DFT results

| compound | space group | system | functional | substitution energy [eV] |
|---|---|---|---|---|
| Sc5AsTe5 | C2/m | Lu substituting for Sc (site 3 of 3), 1 in 20 | PET-OMat-S (machine-learned potential) | -0.1 |
| TaIrSi | Pnma, orthorhombic | Sb_Si, substitution level 1/8 | HSE06 | 2.9 |